compound  symmetry  case  method  remark  result
Sc2YTe4  C2/m, monoclinic  (001) face, 12.8 Å thick film  SevenNet-l3i5 (machine-learned potential)  -  surface energy 0.83 J/m2
GaInAsSb  P4mm, tetragonal  (110) face, 8.1 Å thick film  r2SCAN meta-GGA  -  surface energy 0.26 J/m2
ZrHf3Se3Te5  P3m1, trigonal  Cl_Te defect (site 1 of 5), on 1 of 20 sublattice sites  optB88-vdW  -  density of states within about 0.4 eV of the Fermi level 0.267 states/eV per atom
SnCaBa2Se4  P2/m, monoclinic  In_Sn defect, on 1 of 4 sublattice sites  r2SCAN meta-GGA  -  net spin moment of the cell 1 μB; largest spin moment on one atom 0.337 μB
beta-Ti3Au  Pm-3n  Mo substituting for Ti, 1 in 24  r2SCAN meta-GGA  -  density of states within about 0.4 eV of the Fermi level 0.939 states/eV per atom
ZnAcAsO  P4/nmm, tetragonal  (101) face, 7.6 Å thick film  GGA-PBEsol  -  surface energy 0.82 J/m2
GeSi7C7Sn  P3m1, trigonal  -  GGA-PBEsol  -  density of states within about 0.4 eV of the Fermi level 0.147 states/eV per atom
ScCsS2  P63/mmc, hexagonal  (11-20) face, 3.8 Å thick film  r²SCAN+rVV10  -  surface energy 0.37 J/m2
ZnCdMgTe3  Cm, monoclinic  (010) face, 4.5 Å thick film  GGA-PBEsol  -  surface energy 0.27 J/m2
Ac2CsF7  Cmmm, orthorhombic  (100) face, 7.8 Å thick film  GGA-PBEsol  -  surface energy 0.34 J/m2
PdAg4Sn  C2/m  (010) surface, 4.3 Å film  HSE12s  -  work function 4.20 eV
Zn2IrTi  F-43m, cubic  (110) face, 12.9 Å thick film  HSE06 hybrid DFT  doubtful: the cells may differ in a second way, such as a distortion that only some of them made, so their differences needn't come from the stated change  work function 4.39 eV
Rb2MgMnF6  Fm-3m  Au substituting for Mg, 1 in 4  r²SCAN+rVV10  -  substitution energy 8.93 eV
In5CoLa  P4/mmm, tetragonal  -  DFT-LDA  -  density of states within about 0.4 eV of the Fermi level 0.501 states/eV per atom
In3AgRh2La3  P-62m, hexagonal  -  r2SCAN meta-GGA  -  computed band gap 0.00 eV
InB3N4  P3m1  (11-20) surface, 4.1 Å film  r²SCAN+SOC  doubtful: it includes the strain energy of another functional's geometry  surface energy 0.15 J/m2
Sc4AsS3  I4/mmm  (100) surface, 13.1 Å film  GGA-PBEsol  -  surface energy 0.66 J/m2
Y4SnBi2  I-42d  Al substituting for Sn, 1 in 4  r2SCAN meta-GGA  -  density of states within about 0.4 eV of the Fermi level 0.830 states/eV per atom
Sc5GeTe4  I4/m  (100) surface, 18.2 Å film  GGA-PBEsol  -  density of states within about 0.2 eV of the Fermi level 0.561 states/eV per atom
SnF3  Fm-3m, cubic  (001) face, 4.3 Å thick film  r2SCAN meta-GGA  -  electron affinity 4.67 eV
HfZrGe2As2  P4mm  -  r2SCAN meta-GGA  -  density of states within about 0.4 eV of the Fermi level 0.309 states/eV per atom
Zn2HgMgTe2Se2  P1, triclinic  -  r2SCAN meta-GGA  -  hole mass (harmonic mean over directions) 0.282 m_e; shear modulus (Hill average) 19.86 GPa; Young's modulus (Hill average) 52.57 GPa; energy of mixing from MgHgZn2Te4 and MgHgZn2Se4 in the I-4 structure 10.11 meV/atom; Poisson's ratio (Hill average) 0.323; longitudinal speed of sound in a polycrystal 3.663 km/s
Ru2ZrGe2  I4/mmm, tetragonal  -  HISS  -  computed band gap 0.00 eV
Zr4C2SbS  P-6m2  Hf substituting for Zr (site 1 of 2), 1 in 16  AM05  doubtful: it includes the strain energy of another functional's geometry  substitution energy 0.05 eV
Cd2MgO3  Cmc21, orthorhombic  Zn_Cd defect, on 1 of 12 sublattice sites  MACE-MPA-0 (machine-learned potential)  -  substitution energy -0.71 eV
AgTi  -  thin film exposing the (101) face, ca. 14 Å thick  GGA-PBEsol  -  density of states within about 0.2 eV of the Fermi level 0.784 states/eV per atom
TaW5Mo  Fmm2  V substituting for W (site 1 of 5), 10% V  HSEsol  -  density of states within about 0.4 eV of the Fermi level 0.363 states/eV per atom
ZrMn6Ge6  P6/mmm  (10-11) surface, 11.5 Å film  PET-OMat-S (machine-learned potential)  -  surface energy 1.48 J/m2
Mo4Nb  Fmmm, orthorhombic  (010) face, 9.0 Å thick film  HISS  -  density of states within about 0.2 eV of the Fermi level 0.655 states/eV per atom
Nb4Ta2CN5  C2/m, monoclinic  (100) face, 5.6 Å thick film  DFT-LDA  doubtful: it includes the strain energy of another functional's geometry  surface energy 3.01 J/m2
MoTiCN  P63mc, hexagonal  P_N defect, on 1 of 8 sublattice sites  MACE-MPA-0 (machine-learned potential)  -  substitution energy 1.87 eV
Al4PtRhCo  C2/m, monoclinic  -  r2SCAN meta-GGA  -  computed band gap 0.00 eV